First-principles data

Q: What does transition-state theory on rev-vdW-DF2//r2SCAN+rVV10 give for hydridodimethylaluminium adsorbed on amorphous SiO2 with 4.1 OH per nm² (1.45 nm² cell) (remark: not checked against measurements; one patch of a glass that a learned potential made; the slab has a lower form)?
A: The Arrhenius activation energy of molecular desorption (250 °C) is 1.11 eV, the log10 of the rate constant of molecular desorption in s⁻¹ (150 °C) is 4.9, the log10 of the rate constant of molecular desorption in s⁻¹ (250 °C) is 7.5, the log10 of the rate constant of molecular desorption in s⁻¹ (350 °C) is 9.2 and the log10 of the rate constant of molecular desorption in s⁻¹ (450 °C) is 10.4.

Task: estimate the transition-state theory on ωB97M-V//r2SCAN+rVV10 result for Mo(CO)6 adsorbed on HfO2 (amorphous, bare surface) (simulation cell cross-section 1.19 nm²) (remark: not checked against measurements; one patch of a glass that a learned potential made).
Answer: Arrhenius activation energy of molecular desorption (250 °C) 1.11 eV, log10 of the rate constant of molecular desorption in s⁻¹ (150 °C) 4.4, log10 of the rate constant of molecular desorption in s⁻¹ (250 °C) 7.0, log10 of the rate constant of molecular desorption in s⁻¹ (350 °C) 8.7 and log10 of the rate constant of molecular desorption in s⁻¹ (450 °C) 9.9